When InPt4La2Si3 (P-4m2, No. 115) (biaxial ε∥ = -1%, (001) plane) is calculated with DFT-PBEsol, the energy relative to the unstrained structure is 1.942 meV/atom and the average of the two in-plane principal stresses (tension taken as positive) is -1.497 GPa.
When GaAlIn8As10 (Cm, No. 8) (uniaxial [010] strain of -2%) is calculated with DFT-PBEsol, the energy relative to the unstrained structure is 2.405 meV/atom and the σ (uniaxial, tension positive) is -1.468 GPa.